crystal & symmetry & system & theory & C-site substitutional solution enthalpy of N [eV] & enthalpy of solution of N substituting for C at the solubility limit [eV] & relaxation volume of N on the C site [Å^3] \\
\hline
TaNb₄C₄ & I4/m, #87 & dilute-limit N incorporation & r2SCAN meta-GGA & -1.83 & 0.26 & -1.4 \\
Ti₂Mo₂C₃ & C2/m, #12 & dilute-limit N incorporation & r2SCAN meta-GGA & -2.25 & 0.43 & -1.4 \\
HfNb₃C₄ & Pm3̄m, #221 & dilute-limit N incorporation & r2SCAN meta-GGA & -1.51 & 0.36 & -0.7 \\
HfAl4C4 & P-3m1 & dilute N solute & DFT-LDA & -3.80 & -0.64 & -3.4 \\
Hf₅TaC₄ & C2/m, #12 & dilute-limit N incorporation & DFT-LDA & -4.10 & 0.15 & -1.7 \\